[r2SCAN, from the optical spectrum] cubic HfPd₂Cd in Fm3̄m, #225: Drude plasma energy ħω_p = 5.68 eV
[r2SCAN, from the optical spectrum] hexagonal TiB₂: Drude plasma energy ħω_p = 3.73 eV
[r2SCAN, from the optical spectrum] Nb2FeCo3 in P63/mmc: Drude plasma energy ħω_p = 1.96 eV
[r2SCAN, from the optical spectrum] B2 LaCd: Drude plasma energy ħω_p = 4.22 eV
[r2SCAN, from the optical spectrum] hexagonal ZrFe₃Ge₂ in P6₃/mmc, #194: Drude plasma energy ħω_p = 3.36 eV
[PBEsol, from the optical spectrum] monoclinic Ta₅W₁₁ in Pm, #6, wavelength: 633, thickness: 10: Drude plasma energy ħω_p = 6.75 eV
[r2SCAN, from the optical spectrum] tetragonal Ta₅W₂ in I4/mmm, #139: Drude plasma energy ħω_p = 7.24 eV
[r2SCAN, from the optical spectrum] orthorhombic Hf₃GaO in Cmcm, #63: Drude plasma energy ħω_p = 3.80 eV
[r2SCAN, from the optical spectrum] hexagonal HfZr₂ in P6/mmm, #191: Drude plasma energy ħω_p = 3.81 eV
[r2SCAN, from the optical spectrum] rhombohedral Ca₂Ni₇ in R3̄m, #166: Drude plasma energy ħω_p = 3.07 eV
[r2SCAN, from the optical spectrum] α-Sr₂VO₄ in I4/mmm, #139: Drude plasma energy ħω_p = 2.23 eV
[r2SCAN, from the optical spectrum] CaBi3O6 in R-3: Drude plasma energy ħω_p = 2.69 eV
[r2SCAN, from the optical spectrum] tetragonal ordered Zr₀.₈Ti₀.₂N in I4/m, #87: Drude plasma energy ħω_p = 7.57 eV
[r2SCAN, from the optical spectrum] trigonal Ti₂Re in P3̄m1, #164: Drude plasma energy ħω_p = 4.43 eV
[r2SCAN+rVV10, from the optical spectrum] hexagonal Sc₅P₃ in P6₃/mcm, #193: Drude plasma energy ħω_p = 2.50 eV
[r2SCAN, from the optical spectrum] cubic Bi₁₂WO₂₀ in I23, #197: Drude plasma energy ħω_p = 1.54 eV
[r2SCAN, from the optical spectrum] Pt5AlP in P4/mmm: Drude plasma energy ħω_p = 3.09 eV
[r2SCAN, from the optical spectrum] MnNi4Zn3 in I4/mmm: Drude plasma energy ħω_p = 4.36 eV
[r2SCAN, from the optical spectrum] L10 MnGa in P4/mmm: Drude plasma energy ħω_p = 3.72 eV
[r2SCAN, from the optical spectrum] tetragonal TaMo₂Be₂ in P4/mbm, #127, wavelength: 633, thickness: 10: Drude plasma energy ħω_p = 4.17 eV
[r2SCAN, from the optical spectrum] tetragonal TmTaGe in P4/nmm, #129: Drude plasma energy ħω_p = 3.79 eV
[r2SCAN, from the optical spectrum] orthorhombic NbMo₅ in Cmmm, #65: Drude plasma energy ħω_p = 7.48 eV
[r2SCAN, from the optical spectrum] D022-TiGa₃ in I4/mmm, #139: Drude plasma energy ħω_p = 4.82 eV
[r2SCAN, from the optical spectrum] orthorhombic La₂Al₃Sn in Pmm2, #25: Drude plasma energy ħω_p = 3.35 eV